## Al (space group Fm-3m), cleavage through a sheet of Sb on Al sites in the (111) plane, 3.63 Sb per nm² or 1 per 4 primitive cells of the plane, neutral cell, cut between atomic planes 2.30 Å apart, with Sb in the crystal before cleaving
DFT (r2SCAN) results
remark: estimated from the stress that remains
expansion perpendicular to the sheet: 0.33 Å